Computed values

formula, symmetry, system, method, remark, result
clean (0001) surface of β-Si3N4, -, "Si atom (in C2H7Si; bonded to H and 2 C, and to N of the surface) of reacted SiHMe3 (split into C2H7Si (on N and Si) and CH3 (on Si)), 0.67 nm⁻² coverage", r²SCAN on r²SCAN+rVV10 geometries, "the surface is metastable, as it has a lower form; other products may be lower", Bader charge on Si in the ground state 2.81 e; Bader charge of Si with the core hole (hole charge included) 2.06 e; increase in the adsorbate's Bader electron population with the core hole (an overestimate of the charge transfer) 0.46
HfZrO4 (HZO), "Pc, #7", "La dopant on a Zr site complexed with an Y dopant on a Zr site (La_Zr–Y_Zr), polar orthorhombic phase, Hf and Zr in alternate (001) planes, charge 0, atom: O with 1 O at 1.50 Å, 1 Hf at 2.13 Å, 1 Y at 2.16 Å and 1 La at 2.96 Å, 2.2 Å from the defect", r²SCAN ΔSCF, "such values missed their lab check; less sure, as charge may have moved towards the hole", O 1s XPS chemical shift vs. the equivalent site in the defect-free crystal 2.72 eV; O 1s core-level binding energy shift relative to the average over O sites in the perfect crystal 2.50 eV; core-hole screening component of the oxygen 1s XPS chemical shift vs. the same crystallographic site in the defect-free crystal 0.09 eV
non-crystalline Ga-Zn oxide of metal composition Ga:Zn = 5:1, -, "Ga atom (bonded to 4 O; to 5 O without the defect; 3.85 Å from the defect) at interstitial H (charge -1; as H on metal; nearest metals Ga at 1.5 Å, Zn at 2.0 Å, Ga at 3.0 Å, Ga at 3.3 Å and Ga at 3.3 Å)", r2SCAN, "not checked against measurements; a learned potential made the glass; usually not the lowest form at this charge; includes a lasting rearrangement of the glass; without the cell's charged background, about 0.2 eV higher per unit of positive charge; with the core hole its sign may differ", "ΔEB(Ga 1s, initial state) with respect to the pristine-film Ga average 0.18 eV; defect-induced initial-state shift in the Ga 1s binding energy of the same atom 0.00 eV"
bond scission of adsorbed CH2CCHCCH that gives CHCCHCCH* and H* on iridium (100), -, -, r²SCAN+rVV10//rev-vdW-DF2, not checked against measurements, energy of reaction with all species adsorbed separately -0.20 eV
Si(100)-(2×1) with a monolayer of hydrogen (one H on every dimerized Si), -, "reaction Si-H* + BMe3 → Si-BMe2* + CH4 (ligand exchange on a hydrogen-ended surface), 1.18 nm² supercell", transition-state theory on HSE06-D3(BJ)//r²SCAN+rVV10 with a ωB97M-V cluster correction, not checked against measurements, "log10 k for the surface reaction of the adsorbed reactant (k in s⁻¹, 300 °C) -0.2; log10 k for the surface reaction of the adsorbed reactant (k in s⁻¹, 400 °C) 1.3"
gaseous Mn(OH)(Me-amd), -, "name: (N,N'-dimethylacetamidinato)(hydroxo)manganese", ωB97X-D3(BJ), -, "charge on the Mn atom from Hirshfeld population analysis (HPA) 0.50 e; Hirshfeld partial charge of the OH fragment -0.33 e; ligand charge (Hirshfeld), N,N'-dimethylacetamidinate -0.17 e; Hirshfeld ρs(Mn) 4.67; OH ligand Hirshfeld spin population 0.14; Hirshfeld spin population on the N,N'-dimethylacetamidinato ligand 0.19"
bare Co(0001) slab, -, "C atom (bonded to H, 2 C and Mo; C-C 1.40 to 1.42 Å, C-Mo 2.35 Å; one of 6 alike) of intact adsorbed Mo(C6H6)2, 1.19 nm⁻² coverage", r²SCAN ΔSCF on r²SCAN+rVV10 geometries, "not checked against measurements; partly dissociated, with a bond stretched by over 18%", "core-level C 1s binding-energy shift (relative to C bonded to H, 2 C and Mo in gaseous Mo(C6H6)2, after adding the adsorbate-free surface's work function) -0.23 eV; initial-state part of the C 1s shift (relative to C bonded to H, 2 C and Mo in gaseous Mo(C6H6)2, after adding the adsorbate-free surface's work function) 2.18 eV; final-state (screening) part of the C 1s shift (relative to C bonded to H, 2 C and Mo in gaseous Mo(C6H6)2, after adding the adsorbate-free surface's work function) -2.41 eV"
MoS2 monolayer with S partially exchanged for Cl (2.9 × 10¹⁴ cm⁻²), -, "recoil ejection of Mo from the surface, kick along the outward normal to Mo, 4 Mo-S and 2 Mo-Cl bonds to the surface, 1.90 Å below the highest atom, 1.40 nm² cell at 0 K", r2SCAN, not checked against measurements, frozen-geometry removal energy E_rem of neutral Mo 8.93 eV
Ti3AlC(001)–amorphous HfO2–Ti3AlC(001) junction, -, O atom (bonded to 4 Hf at 2.09 to 2.49 Å; 3.9 Å from the defect's centre; 4.2 Å into the amorphous HfO2 from the electrode's outer plane) at interstitial O (1.2 Å outside the electrode's outer plane) in a stack, r2SCAN, one small model of the interface; includes a wider rearrangement of the stack; the stack's own moments are left out, Bader charge on O in the ground state -1.38 e; electron gain on the core-hole atom in bands within about 1 eV of the Fermi level 0.00
zinc-blende GeSi, -, "Fe dopant on a Si site (Fe_Si), ordered approximant, q = -2 defect with 4 unpaired e⁻, free-carrier scattering not included", HSE06 (partly with r²SCAN force constants) + T-matrix and Boltzmann transport, "the same calculation in r2SCAN missed its lab check on dopants that give free carriers; leaves out scattering by the defect's spin or reorientation; the real, disordered material conducts heat much less well", defect density required to reduce the lattice thermal conductivity by 10% at 300 K 1.8e+18 cm^-3; defect density required to reduce the lattice thermal conductivity by 50% at 300 K 3.6e+19 cm^-3
amorphous Si4O5N2 network, -, "reaction Si-N + HBr → Si-Br + H-N of one molecule with one Si-N bond, breaking one 1.62 Å bond, chosen for its low saddle-point energy, between an attacked Si with 4 N ligands and a leaving N linking 2 Si at an angle of 142°", r²SCAN+rVV10, a learned potential made the glass; the attacked bond doesn't fully break, ZPE correction to the reaction energy (from the gas-phase molecule and pristine glass) 0.17 eV
gaseous SiBr2, -, name: dibromosilylene, G0W0@ωB97X-D3(BJ)//ωB97X-D3(BJ), -, "electron binding energy of occupied level 1, numbered downward from the highest with degenerate levels taken together 9.7 eV; electron binding energy of occupied level 2, numbered downward from the highest with degenerate levels taken together 10.7 eV; electron binding energy of occupied level 3, numbered downward from the highest with degenerate levels taken together 11.1 eV; electron binding energy of occupied level 4, numbered downward from the highest with degenerate levels taken together 12.0 eV; electron binding energy of occupied level 5, numbered downward from the highest with degenerate levels taken together 12.2 eV; electron binding energy of occupied level 6, numbered downward from the highest with degenerate levels taken together 13.1 eV"
sphalerite (zinc sulfide), -, "H interstitial defect (H_i), charge +1, C3v symmetry, local vibrational mode: the 2nd highest of 4 found about its light atoms, a bend or wag of H across its bond to S, 2-fold degenerate", PBEsol at r²SCAN's lattice, -, harmonic wavenumber for a supercell of 64 lattice sites with single-k-point sampling 419 cm⁻¹
h-boron nitride, "P63/mmc, #194", "N on the B site (N_B), at the measured lattice, charge -1, spin 1/2, about Cs symmetry, nucleus: B with 3 N at 1.38 to 1.48 Å, 2.84 Å from the atom with the most spin, mean of 2 alike", HSE06, "a lower, rearranged state exists; in a test radical the isotropic part was over 25% off the all-electron value", a_iso(¹¹B) -3.07 MHz; axial part b of the boron-11 hyperfine tensor (where A∥ = a + 2b) -1.32 MHz
the gas-phase oxidative addition Ir(CH2CHCH2)(CO)2 + CH3OH → IrH(CH2CHCH2)(CH3O)(CO)2, -, -, ωB97X-D3(BJ), -, "ΔS‡ (298 K, 1 bar, singlet path, vs. separated reactants) -173.1 J/(mol K); ΔZPE‡ (singlet, relative to separated reactants) -5.3 kJ/mol"
Hf(N(CH3)2)3(NH) adsorbed on Hf/N-terminated HfN(100), -, -, r²SCAN+rVV10//rev-vdW-DF2, the same calculation in rev-vdW-DF2 missed its lab check, "formation energy relative to Hf(s), CH4(g), NH3(g) and H2(g) -0.34 eV"
vapor-phase conversion of BH2CH3 and SiH4 into BH3 and SiH3CH3 by exchange of ligands, -, -, ωB97X-D3(BJ), -, "ΔS‡ (298 K, 1 bar, singlet path, vs. separated reactants) -159.2 J/(mol K); ΔZPE‡ (singlet, relative to separated reactants) 18.8 kJ/mol"
monoclinic Al7BN8, "Cm, #8", "Na dopant on an Al site (Na_Al), ordered alloy, Wyckoff position 4b, coordinated by 4 N at an average distance of 1.90 Å", DD-RSH-CAM, a lower state may be missing, 300 K emission peak width (FWHM) for capture of a CBM electron by the -1 charge state 0.66 eV
PbZrO3, Pbam, "Re on Pb's site, on the 4h site with 8 O neighbours at a mean 2.73 Å", r²SCAN with HSE06 band edges, -, "zero-phonon transition energy for hole capture by the q = +2 defect 1.96 eV; reorganization energy for hole capture by the q = +2 defect 1.17 eV; avg. phonon energy (h⁺ capture at q = +2) 51 meV; classical hole capture barrier from the configuration coordinate diagram (initial charge +2) 0.13 eV; spectral width of the emission at T = 300 K (h⁺ capture, initial q = +2) 0.66 eV"
non-crystalline In-Ga oxide of metal composition In:Ga = 2:1, -, "O atom (bonded to 2 In and 1 Ga; 2.75 Å from the defect) at an O vacancy holding one H (charge -1; as H on metal; the missing O was bonded to 3 In and 1 Ga; nearest metals In at 1.9 Å, Ga at 2.1 Å, In at 2.1 Å, In at 2.6 Å and In at 3.3 Å)", r2SCAN, "such values missed their lab check; a learned potential made the glass; the structure isn't a minimum in HSE06; it may ionize in a larger cell; metals trap two of the electrons, and in HSE06 such forms are almost never as stable as charge +1", ¹⁷O quadrupole coupling constant (C_Q) 4.16 MHz; ηQ 0.43
cubic Y2O3, Ia-3, "N on O's site next to N on O's site, charge +2, spin 1, about C2 symmetry, nucleus: O with 4 Y at 2.28 to 2.32 Å, 2.92 Å from the atom with the most spin, mean of 2 alike", HSE06, -, l = 1 component of the spin population in the atom's PAW sphere 0.011 electrons
tetragonal Ta (tantalum), "P42/mnm, #136", migration of the Fe interstitial, r2SCAN, not checked against measurements; activation energies built on it missed their lab check, migration energy for three-dimensional diffusion 1.33 eV
amorphous In-Ga-Zn oxide (In:Ga:Zn = 1:3:6), -, "O atom (bonded to 1 Ga and 2 Zn; 3.22 Å from the defect) at an O vacancy (charge 0; the missing O was bonded to 1 Ga and 3 Zn; nearest metals Ga at 1.6 Å, Zn at 1.6 Å, Zn at 2.1 Å, Zn at 2.4 Å and Ga at 3.4 Å)", r2SCAN, not checked against measurements; a learned potential made the glass; with the core hole its sign may differ, "ΔEB(O 1s, initial state) with respect to the pristine-film O average -0.02 eV; defect-induced initial-state shift in the O 1s binding energy of the same atom -0.21 eV"
rutile TiO2, P42/mnm, "Tc on Ti's site, charge -1, spin 1, about D2h symmetry, nucleus: Ti with 6 O at 1.92 to 1.98 Å, 3.6 Å from the atom with the most spin, mean of 4 alike", DD-PBE0 on HSE06 geometries, -, integrated spin magnetization in the atom's Voronoi volume 0.005 electrons
surface-hydroxylated m-HfO2(-111) (2.3 OH_t and 2.3 OH_br per nm²), -, "surface Hf atom (bonded to 6 O, and to Cl of the adsorbate; 1.6 Å below the adsorbate-free surface's top heavy atom; one of 2 alike) beside intact adsorbed AlMeCl2, 0.76 nm⁻² coverage", HSE06 ΔSCF on r²SCAN+rVV10 geometries, "its lab check passed, but had no case like this; its calibration, in a metal, may not carry over; a bond of the surface opens; less sure for a transition metal in a compound", "Hf 4f7/2 binding energy (referenced to the vacuum level of the adsorbate-free surface, calibrated to one measured line) 21.49 eV"
tetragonal NbP (niobium phosphide), "I41md, #109", "isolated 0.67 nm thick (100) slab, 4 atomic planes, ordered array of 2.6 N adatoms per nm² on the upper surface, at 300 K, current flow in the [010] direction", PBEsol + non-self-consistent spin-orbit coupling on rescaled r²SCAN geometries, not checked against measurements; functionals differ widely on its moments, ballistic conductance per unit width 4.00 G₀/nm; G_ballistic/A 0.467 ×10¹⁵ S/m²; ballistic G/A as a fraction of the bulk value 8.01; σ/σ_bulk (same constant τ) 3.67; ballistic conductance normalized to the clean-film value in the same crystallographic direction 0.984
WZ Al0.86B0.14N(0001) between N-terminated MoN(0001) plates with no voltage across them, -, "8 cation layers, cation-ordered alloy with the minority species in zigzag chains, NiAs-structured MoN strained into lattice match with the film, sharp-interface monodomain model", RPBE on r²SCAN+rVV10 geometries, not checked against measurements; the electrode is strained by up to 6.4%; an electrode reconstructed; sensitive to spin, out-of-plane electric field E_film (negative if opposed to the polarization P) -8.1 MV/cm
perovskite CaTiO3 with 2 Sr for Ca and 2 Zr for Ti in 8 formula units, -, "one quasi-random cell, stress-free, space group Cc, pseudocubic axes a ≤ b ≤ c", PBEsol on r²SCAN+rVV10 geometries, not checked against measurements, mean Born effective charge Z*aa of O -2.94 e; average Born dynamical charge of O along b -2.94 e; mean cc component of the Born effective charge tensor of O -2.73 e
Ga on Si's site near the interface of Si3N4 on the polar faces of Al0.25Ga0.75N, -, "4.0 Å into the amorphous Si3N4 from interface 1, the metal face, (0001), of Al0.25Ga0.75N against Si3N4, at a site bonded to 4 N, Fermi level at the VBM of Al0.25Ga0.75N, against α-Ga and Si", r2SCAN, one site in one model; not checked against measurements, "formation energy, charge state -1 4.53 eV"
tetragonal strontium titanate, -, "Ag dopant on a Ti site (Ag_Ti), total spin moment of 0 μB in the +1 charge state and 1 μB in the 0 charge state", HISS, the same atoms are lower as another defect; one charge is never the lowest (negative U); depends on the cell's size; may include a distortion of the host itself; this method missed its lab check, ε(+1/0) − Ev 1.21 eV; Ec − ε(+1/0) 2.85 eV
HfO2/SiO2 bilayer on (001) silicon, -, O atom (bonded to 2 Si at 1.62 to 1.63 Å with an angle of 139°; 2.9 Å from the defect's centre; 0.7 Å into the amorphous SiO2 from the Si/SiO2 interface at the channel's upper face) at a Si dangling bond (backed by two Si and one O) with added SH (charge 0; at the Si/SiO2 interface at the channel's upper face) in a stack, PBEsol ΔSCF on HSE06 geometries, atoms' shifts narrowly missed their lab check; one small model of the interface, ΔEB(O 1s) relative to the same atom in the defect-free system 0.09 eV; contribution of initial-state effects to the oxygen 1s XPS shift compared with the same atom without the defect 0.17 eV; final-state (screening) contribution to the O 1s binding energy shift relative to the same atom in the defect-free structure -0.08 eV
amorphous In-Ga-Zn oxide (In:Ga:Zn = 1:1:2), -, "O atom (bonded to 2 In, 1 Ga and 1 Zn; 2.71 Å from the defect) at an O vacancy with one H 3.4 Å away (charge -1; as H on metal; the missing O was bonded to 1 Ga and 3 Zn; the metals nearest to the vacant site are Zn at 1.5 Å, Ga at 1.6 Å, Zn at 2.8 Å, Zn at 3.3 Å and Zn at 3.4 Å)", r2SCAN, "not checked against measurements; a learned potential made the glass; metals trap two of the electrons, and in HSE06 such forms are almost never as stable as charge +1; without the cell's charged background, about 0.2 eV higher per unit of positive charge; with the core hole its sign may differ", "ΔEB(O 1s, initial state) with respect to the pristine-film O average 0.19 eV; defect-induced initial-state shift in the O 1s binding energy of the same atom 0.14 eV"